According to DFT (r2SCAN), MgInGa2 in P4/mmm has a shear modulus of 14 GPa and a Young's modulus of 38 GPa.
At the Boltzmann equation in r2SCAN level, KNaLaAg(BO3)2 in No. 14 (temperature: 300) shows a mean lattice thermal conductivity at 300 K by the Boltzmann equation in r2SCAN of 0.86 W/(m K), a lattice thermal conductivity in its worst direction at 300 K by the Boltzmann equation in r2SCAN of 0.83 W/(m K), a ratio of the best direction's lattice thermal conductivity to the worst's at 300 K by the Boltzmann equation in r2SCAN of 1.05, a mean width of the phonons, as a share of their frequency, at 300 K by the Boltzmann equation in r2SCAN of 5.16 % and a share of the lattice thermal conductivity that is tunnelling between modes at 300 K by the Boltzmann equation in r2SCAN of 47.72 %.
According to r2SCAN+rVV10, AgIn2AsTe2 in No. 119 has a calculated band gap of 0.1 eV.
At the DFT (r2SCAN) level, LuBeCrO4 in No. 62 (temperature: 300) shows a share of the heat-carrying phonons' scattering that is by four-phonon collisions at 300 K by the Boltzmann equation in r2SCAN of 2.7 % and a free path beyond which half of the heat is carried at 300 K by the Boltzmann equation in r2SCAN of 124.2 nm.